- amorphous SiO2 with 4.1 F per nm², etch step (*O)2SiF2 + CF2(g) → (*O)SiF2-CF2-*O (CF2 inserting into the Si-O back bond; once the site has reacted with 1 HF), at a site with one Si that starts bonded to F at 1.56, F at 1.57, O at 1.60 and O at 1.60 Å, whose 1.60 Å bond breaks, 1.45 nm² cell: r2SCAN+rVV10 (remark: one patch of a glass that a learned potential made; one site of one small amorphous model; the surface is metastable, as it has a lower form) Si-C distance at the transition state (a bond that the reaction forms) 1.92 Å, O-C distance at the transition state (a bond that the reaction forms) 1.79 Å, scissile Si–O bond length in the transition structure 1.84 Å